Calculated properties

Cr7Ni2Sb8 (space group Cm) | r²SCAN | average volume per atom 20.0 Å3/atom
FeNbO4 (space group I41md) | r2SCAN+U | E_f -2.44 eV per atom
Ti2N2IF (space group C2/c) | r2SCAN+rVV10 | ρ 4.16 g/cc | crystal binding energy relative to isolated atoms 5.60 eV per atom
MgBe2H6 (space group F222) | r²SCAN | E_f -0.10 eV per atom
MgZnS2 (space group I-42d) | r2SCANh | theoretical electronic band gap 4.02 eV
MgTi2O4 (space group Cmcm) | r²SCAN | E_f -3.07 eV per atom
FeGa3 (space group P42/mnm) | r²SCAN | theoretical electronic band gap 0.61 eV
Li2Ag2TiS4 (space group I-42m) | HSE | theoretical electronic band gap 2.50 eV